First-principles data

amorphous indium-zinc oxide (5:1 In:Zn), O atom (bonded to 4 In; 3.80 Å from the defect) at an O vacancy with one H 4.1 Å away (charge +1; as H on metal; the missing O was bonded to 4 In; the metals nearest to the vacant site are In at 2.2 Å, In at 2.3 Å, In at 2.5 Å, In at 2.7 Å and Zn at 2.9 Å); r2SCAN (remark: such values missed their lab check; a learned potential made the glass); ¹⁷O quadrupolar coupling constant C_Q: -2.35 MHz; EFG asymmetry parameter η: 0.16
AlEt3 adsorbed on chlorinated monoclinic HfO2(-111), with 2.3 terminal Cl and 6.9 bridging Cl per nm², non-dissociative adsorption, θ = 0.76 nm⁻²; HSE06-D3//r2SCAN+rVV10 (remark: not checked against measurements; counts from the monomer, though the vapour can be largely dimers); adsorption energy, defined as E(adsorbate/surface) − E(surface) − E(free adsorbate): -0.98 eV
the reaction Si2H6* → SiH3SiH2* + H* on Si-terminated Mo3Si(110) precovered with 17.7 F per nm², 1.35 nm² cell; r2SCAN+rVV10//rev-vdW-DF2 (remark: the same calculation in rev-vdW-DF2 missed its lab check on clean surfaces' barriers; the surface itself rearranges; the layer rearranges into a higher form than its reference, and a lower one may exist; an adsorbed state may be short-lived); reverse reaction barrier with respect to separately adsorbed products: 0.93 eV
amorphous Si$_3$N$_4$ slab bearing 4.3 NH$_2$ and 4.3 NH per square nanometer of surface, band of the rock of CH3 bonded to Si (the highest in wavenumber of 4 such; 3 modes per cell) at the reacting site after the step N-H* + SiMe3(NMe2) → N-SiMe3* + HNMe2, A$_{cell}$ = 1.2 nm²; PBEsol (remark: not checked against measurements; one small patch, and a learned potential made the glass; the product may have lower forms; rough, from few k-points); I$_{IR}$ per cell (in-plane, x + y): 370 km/mol
electrode reaction [Cu(C$_6$H$_{12}$NO$_4$)(H$_2$O)$_2$]⁺ + e⁻ ⇄ [Cu(C$_6$H$_{12}$NO$_4$)(H$_2$O)] + H$_2$O (aqueous), ligand, in any protonation state: bicinate; r2SCAN-D4/SMD//B3LYP-D4 with 12 explicit outer waters (remark: the method's mean absolute error on like measurements is 0.30 V); E°_red (vs. SHE): -0.52 V
4H-SiC (space group P6$_3$mc, No. 186), complex formed by F at an interstitial site and a Si antisite on the C site (F$_{\mathrm{i}}$–Si$_{\mathrm{C}}$), 4H polytype, charge 0, spin 1/2, on the hexagonal site of C, about Cs symmetry, nucleus: F with 4 Si at 1.90 to 2.07 Å, part of the defect, 1.9 Å from the atom with the most spin; r2SCAN on HSE06 geometries (remark: this charge is never the stable one; in a test radical the isotropic part was over 25% off the all-electron value); isotropic ¹⁹F hyperfine coupling constant: 363 MHz; ¹⁹F dipolar hyperfine coupling T (A∥ = A$_{iso}$ + 2T): 142 MHz
pristine ($\bar{1}$11) facet of m-ZrO$_2$, surface Zr atom (bonded to 6 O, and to Cl of the adsorbate; 1.1 Å below the adsorbate-free surface's top heavy atom; one of 2 alike) beside intact adsorbed SiHCl3, adsorbate coverage of 0.75 per nm²; PBEsol ΔSCF on r2SCAN+rVV10 geometries (remark: its lab check passed, but had no case like this; at best metastable, as a reacted form is lower; less sure for a transition metal in a compound); XPS chemical shift of Zr 3d5/2 from the substrate component: 0.08 eV
the reaction Al(C2H5)Cl* → AlCl* + C2H5* on Al/Ru-terminated RuAl(110); harmonic transition-state theory on r2SCAN+rVV10//rev-vdW-DF2 (remark: the same calculation in rev-vdW-DF2 missed its lab check on barriers; an earlier saddle may be higher; the slab's lower magnetic state isn't used); log₁₀ of the forward rate constant k$_f$ (s⁻¹) at 200 °C: 10.6; log₁₀ of the forward rate constant k$_f$ (s⁻¹) at 300 °C: 10.9; log₁₀ of the forward rate constant k$_f$ (s⁻¹) at 400 °C: 11.2; log₁₀(k_−1/s⁻¹), reverse step, per site with θ = 1 for each reacting adsorbate, T = 300 °C: 7.9
Ru(C2H5)Cp(CO)2 adsorbed on Ru(10-15) precovered with 11.8 H per nm², 1.69 nm² cell; optB88-vdW//rev-vdW-DF2 (remark: the same calculation in rev-vdW-DF2 missed its lab check on clean surfaces); energy of adsorption (negative = exothermic): -1.89 eV
clean Cu(111), one impact of a neutral 25 eV F atom, incidence ⊥ surface, two top-layer Cu atoms 0.71 and 1.90 Å off the incident axis, slab T = 0 K, depth from the top host atom (+ below, − above); r2SCAN molecular dynamics (remark: one trajectory, not a mean); slab kinetic energy at 0.5 fs: 0.00 eV; slab kinetic energy at 4.3 fs: 0.00 eV; slab kinetic energy at 8 fs: 0.00 eV; slab kinetic energy at 12.1 fs: 1.13 eV; slab kinetic energy at 12.8 fs: 2.29 eV; slab kinetic energy at 17.7 fs: 9.93 eV
otherwise H-covered Si(110), band of the umbrella of SnH3 bonded to Si (one mode per cell) at the reacting site after the step SnH4(g) → SnH3* + H* (at two bonded surface atoms (bare Si and bare Si)), 1.3 nm² cell; PBEsol (remark: not checked against measurements; the product may have lower forms; rough, from few k-points); I$_{IR}$ per cell (in-plane, x + y): 150 km/mol
Ni_2 on TiN(111):F, with F in all sites of the next N layer, putative global minimum, unreacted with the surface; r2SCAN+rVV10 (remark: this method missed its lab check; rests on an intact structure that is metastable against reacting with the surface; an idealized termination); energy gain per atom on clustering of isolated adatoms (positive if clustering is favourable): 0.19 eV; energy required to detach a single atom from the cluster onto the bare surface as an isolated adatom: 0.37 eV; formation energy per atom relative to the bulk metal: 3.44 eV; binding energy per atom relative to free atoms (positive = bound): 1.41 eV